{"compound": "cesium hexabromotungstate(IV)", "space_group": "I4/mmm", "method": "r²SCAN+rVV10", "net spin moment [μB/atom]": 0.0}
{"compound": "iron vanadium oxide (FeVO₃)", "space_group": "R-3", "system": "transition: Curie", "method": "r²SCAN+U fit to orders, Monte Carlo", "Curie temperature from energy mapping [K]": 545, "experiment": "FeVO3 (phase not stated): Curie temperature = 445 K (approximate; small spontaneous net moment vanishes, vibrating coil magnetometer)"}
{"compound": "Ta4AlB4", "space_group": "Immm", "system": "no spin", "method": "r2SCAN meta-GGA", "computed band gap E_g [eV]": 0.0}
{"compound": "β-manganese dioxide", "method": "r²SCAN+U", "volumetric mass density [g/cc]": 5.21, "signed distance to the hull of all other phases (positive above) [meV atom⁻¹]": -71, "experiment": "density = 5.03 g/cm³ (pyrolusite, 298 K)"}